DFT results

CaTe2O5 in C2/c
functional: OFR2
remark: doubtful: it includes the strain energy of another functional's geometry
ΔHf: -1.6 eV per atom

CuAg2NbS3Te in Cc
functional: r2SCAN
ΔHf: -0.6 eV per atom

PtCu2Al3 in P-3m1
functional: MACE-MPA-0 (machine-learned potential)
ΔHf: -0.5 eV per atom

Lu3NiGa2Al3 in P-62m
functional: SevenNet-l3i5 (machine-learned potential)
ΔHf: -0.7 eV per atom

chalcopyrite zinc tin nitride
functional: PBEsol
ΔHf: -0.1 eV per atom

Cd2Sn2SeS3 in I4/mmm
functional: rSCAN
remark: doubtful: it includes the strain energy of another functional's geometry
ΔHf: -0.5 eV per atom

ScHfIrCo in F-43m
functional: PBEsol
ΔHf: -0.7 eV per atom

LaCuSn2 in Cmcm
functional: r2SCAN
ΔHf: -0.6 eV per atom

Rb3TeO3F3 in R3
functional: r2SCAN+D3(BJ)
remark: doubtful: it includes the strain energy of another functional's geometry
ΔHf: -2.2 eV per atom

MgLa2SiS6 in R-3
functional: PBEsol
ΔHf: -1.5 eV per atom

SrCu2SiTe4 in I222
functional: PET-OMat-S (machine-learned potential)
ΔHf: -0.4 eV per atom

KTlZn2P2 in P-3m1
functional: PET-OMat-S (machine-learned potential)
ΔHf: -0.3 eV per atom

ordered Hg0.4Cd0.6Se in R3m
functional: SevenNet-0 (machine-learned potential)
ΔHf: -0.5 eV per atom

Mg5AgIn in P4/mmm
functional: PBEsol
ΔHf: -0.1 eV per atom

Ga2Al2B3P7 in R3m
functional: PBEsol
ΔHf: -0.2 eV per atom

Mg4In4Sn in Cm
functional: OFR2
remark: doubtful: it includes the strain energy of another functional's geometry
ΔHf: -0.1 eV per atom

magnesium gallium selenide in R3m
functional: HSE06
ΔHf: -0.8 eV per atom

LaTi2FeO6 in R3
functional: rSCAN
remark: doubtful: it includes the strain energy of another functional's geometry
ΔHf: -3.0 eV per atom

Gd3Al2Ge2 in Cmcm
functional: PBE+U
ΔHf: -0.6 eV per atom

CuAl in P-6m2
functional: RPA@r2SCAN
ΔHf: 0.0 eV per atom
experimental value: CuAl (C2/m): formation enthalpy = -9.8 kcal/mol, or -0.212 eV/atom (298 K)

In2HgTe2 in P2_1/m
functional: LDA
remark: doubtful: it includes the strain energy of another functional's geometry
ΔHf: -0.2 eV per atom

CoPTe in P2_13
functional: HSE06
ΔHf: -0.3 eV per atom

Ga2InPAs2 in P3m1
functional: MACE-MPA-0 (machine-learned potential)
ΔHf: -0.3 eV per atom

ZrV2C in Cmcm
functional: rev-vdW-DF2
ΔHf: -0.4 eV per atom

MgSc2HfO6 in R3
functional: PBEsol
ΔHf: -3.5 eV per atom

Nb3PtS8 in P-3m1
functional: LDA
remark: doubtful: it includes the strain energy of another functional's geometry
ΔHf: -1.0 eV per atom

C10H8BI2N2 in P-1
functional: LDA
ΔHf: -0.2 eV per atom

KBrF2 in R-3m
functional: r2SCAN
ΔHf: -1.9 eV per atom

Mg2RuAl in P6_3/mmc
functional: r2SCAN
ΔHf: -0.2 eV per atom

ordered ScAs0.5Sb0.5 in Imma
functional: rMS-RPBEl
remark: doubtful: it includes the strain energy of another functional's geometry
ΔHf: -1.2 eV per atom

GaAl2P2As in P3m1
functional: PET-MAD-S 1.6 (machine-learned potential)
ΔHf: -0.6 eV per atom

NaAuS2 in Cmcm
functional: rSCAN
remark: doubtful: it includes the strain energy of another functional's geometry
ΔHf: -0.5 eV per atom